* monoclinic RbKTeBr4I2 [Cm, #8]: HSE06 formation energy referenced to the C2/m phases of K2TeBr4I2 and Rb2TeBr4I2 1.149 meV/atom